1. Bi4 Ge1 S7 in #8: r2SCAN+rVV10 (remark: has imaginary modes) wavenumber of the most imaginary phonon mode -49 cm^-1, highest lattice vibrational frequency 295 cm^-1, highest LO phonon frequency at Γ 294 cm^-1
2. O3 Ru1 Sr1 in #11, temperature: 600 K: r²SCAN phonon frequency below which 50% of the heat is carried 77 cm^-1, phonon frequency below which 90% of the heat is carried 249 cm^-1
3. Ba2 Sr1 Te3 in #164, electron transport: r2SCAN with spin–orbit coupling S (600 K, doping 1e+18 cm⁻³) -578 μV/K, S (600 K, doping 1e+19 cm⁻³) -381 μV/K, S (600 K, doping 1e+20 cm⁻³) -192 μV/K, S (600 K, doping 1e+21 cm⁻³) -55 μV/K
4. Bi2 Nb1 Rh2 Y1 in #31: r²SCAN wavenumber of the highest-lying longitudinal polar phonon 248 cm^-1
5. F1 N1 Zr1 in #14: r²SCAN E_above_hull 0.0 meV per atom, atomization energy per atom 6.62 eV per atom, theoretical density 5.43 g/cm^3
6. Te3 Zr1 in #11: r2SCAN+rVV10 first moment of the normalized zirconium partial phonon density of states 161 cm^-1, first moment of the normalized tellurium partial phonon density of states 102 cm^-1
7. GaTaO4 in Pna21, at 600 K: r²SCAN median heat-carrier MFP 13 nm, median velocity of the phonons responsible for heat conduction 2.7 km/s, median relaxation time of heat-carrying phonons 3.3 ps
8. Ga1 Mg1 S4 Y1 in #74: r²SCAN first moment of the normalized yttrium partial phonon density of states 152 cm^-1, first moment of the normalized magnesium partial phonon density of states 212 cm^-1, first moment of the normalized gallium partial phonon density of states 169 cm^-1, first moment of the normalized sulfur partial phonon density of states 236 cm^-1